Task: estimate the DFT (r2SCAN) result for Ba2SiTe4 [P2_1/m, monoclinic].
Answer: calculated direct gap Eg^dir 1.55 eV

Q: What does hybrid DFT (HSE06) give for BaSrLuBiO6 [Pc, monoclinic]?
A: The calculated direct gap Eg^dir is 3.73 eV.

Task: estimate the r2SCANh result for CuGeAsSe [Pca21].
Answer: calculated direct gap Eg^dir 0.69 eV, calculated band-gap energy (incl. SOC) 0.64 eV, theoretical density 5.57 g/cm^3 and energy relative to competing phases -8 meV atom⁻¹

Q: What does hybrid DFT (HSE06) give for Bi2MgMnO6 [P2_1/c, monoclinic]?
A: The calculated direct gap Eg^dir is 2.78 eV.